Simulation summary

crystal	symmetry	method	remark	lowest optical-branch frequency at the BZ center (negative for an imaginary mode) [cm^-1]
Al2Fe2La2C	C2/m, no. 12	MACE-MPA-0 (machine-learned potential)	doubtful: it relaxed to a cell whose proportions differ from the given one's by over 8%	92.74
V3Ru4Ni	I4/mmm	PBEsol	-	-53.58
InCuRhNb	F-43m, no. 216	PBEsol	-	116.6
Ni2Ca2Ge	C2/c, no. 15	SevenNet-l3i5 (machine-learned potential)	-	92.32